Simulation summary

At the PBE level, a two-dimensional structure of Sb₂S₃ shows an IP of 5.90 eV. At the PBE level, a two-dimensional structure of PtTe₂ shows an IP of 4.78 eV. According to PBEsol+U, a two-dimensional structure of NiI₂ (remark: not the ground state) has an IP of 5.69 eV. According to AM05, a sheet of TiSe2 (on the lattice of SnSe2) has an IP of 5.73 eV. According to revTPSS, a two-dimensional structure of BiSbSe₂Te has an IP of 5.62 eV. At the HSE06@PBE level, a sheet of Hf4Se3S5 shows an IP of 6.31 eV. At the HSE06 level, a two-dimensional structure of CdHgBr₄ (fixed CdHgCl₄ cell) shows an IP of 7.70 eV. According to HSE06, a two-dimensional structure of AlN has an IP of 6.14 eV. According to rev-vdW-DF2, a sheet of Sc2PCl2I has an IP of 4.88 eV. According to PBEsol, a two-dimensional structure of GeBrI (remark: doubtful) has an IP of 6.30 eV. According to PBEsol, a sheet of SrPbPCl (remark: doubtful) has an IP of 5.93 eV. According to PBE, a two-dimensional structure of WMoS₂Se₂ (remark: doubtful) has an IP of 5.31 eV. According to r²SCAN+D3(BJ)-ATM, a two-dimensional structure of NaNbCl₆ (in-plane strain: -1.5%, biaxial) has an IP of 7.96 eV. According to LDA, a two-dimensional structure of GeS (in-plane strain: +1.2%, biaxial) has an IP of 5.53 eV. According to PBEsol, a two-dimensional structure of CrPSe₄ (in-plane strain: +1.5%, biaxial) has an IP of 5.28 eV. At the HSE06@PBE level, a two-dimensional structure of Sn₃Se₄S₂ shows an IP of 6.65 eV. According to LDA, a sheet of HfSSe (+2% biaxial strain in its plane) has an IP of 6.17 eV. At the PBE level, a two-dimensional structure of InBiSb₄Se₆Te₃ (in-plane strain: +2.4%, biaxial) (remark: doubtful) shows an IP of 5.28 eV. At the r2SCAN level, a two-dimensional structure of SnO shows an IP of 5.79 eV. At the LDA level, a two-dimensional structure of PbO (in-plane uniaxial ε = +6%, ⊥ shortest lattice translation, other dimensions kept constant) shows an IP of 4.92 eV. At the HSE06 level, a two-dimensional structure of TiSSe (fixed SnSSe cell) (remark: doubtful) shows an IP of 6.34 eV. At the LDA level, a two-dimensional structure of NbWReS₆ (uniaxial strain ε_yy = +0.5%, y in-plane and ⊥ shortest lattice vector) shows an IP of 5.98 eV. According to r2SCAN, a two-dimensional structure of W₂Se₃Te (uniaxial strain ε_yy = +3%, y in-plane and ⊥ shortest lattice vector) (remark: doubtful) has an IP of 5.41 eV. At the PBEsol+D3(BJ) level, a two-dimensional structure of In₄TeSeS₂ (remark: doubtful) shows an IP of 5.68 eV.